Computed values

We ran HSE06 ΔSCF on r2SCAN geometries on an O atom (neighbours Ga at 1.82 Å (which has 4 O), Ga at 1.90 Å (4 O), In at 2.25 Å (5 O), In at 2.56 Å (7 O); 2.57 Å from the defect) at an O vacancy (charge +2; the missing O was bonded to 2 In and 1 Ga; nearest metals Ga at 2.5 Å, In at 2.5 Å, In at 2.6 Å, Ga at 2.7 Å and In at 3.4 Å) in amorphous InGaO_x (In/Ga = 1/1) (remark: not checked against measurements; a learned potential made the glass; without the cell's charged background, about 0.2 eV higher per unit of positive charge) and found that its ΔEB(O 1s) with respect to the pristine-film O average is 0.97 eV.
We ran HSE06 ΔSCF on r2SCAN geometries on an O atom (neighbours Ga at 1.76 Å (which has 4 O), Ga at 1.79 Å (4 O)) in low-density a-InGaZnO4 model with ρ = 5.53 g·cm⁻³ (defect-free, quenched sample 5) (remark: not checked against measurements; a learned potential made the glass) and found that its ΔEB(O 1s) with respect to the pristine-film O average is -0.69 eV.